Calculated properties

| Formula | Space group | System | Theory | Remark | Result | measured |
|---|---|---|---|---|---|---|
| GaBi | P4/mmm, #123 | - | GGA-PBEsol | - | mean atomic volume 24.9 Å3/atom | - |
| CuAu-ordered Ga2PAs | - | - | GGA-PBE | - | mean atomic volume 22.3 Å3/atom | - |
| AsGa2BN4 | Pm, #6 | at the lattice parameters of InGa2BN4 | LAK | doubtful: this method may have relaxed the cell to another structure than the given one | average electron effective mass 0.41 m_e | - |
| GaAlAs2 | Ima2 | - | GGA-PBE | - | mean atomic volume 23.8 Å3/atom | - |
| InPbO2 | P4/mmm, #123 | - | MACE-MPA-0 (machine-learned potential) | - | B0 69 GPa | - |
| half-Heusler LiZnAs | - | - | GW (G0W0@LDA) | - | computed Eg^dir 1.220 eV | band gap = 1.51 eV |
| NaMgCrF6 | P321, #150 | - | PBE+U | - | magnetic moment 0.33 μB/atom | - |
| MnS2 | Pnma | +1.6% biaxial strain in the (001) plane | GGA-PBEsol | - | magnetic moment 0.00 μB/atom | - |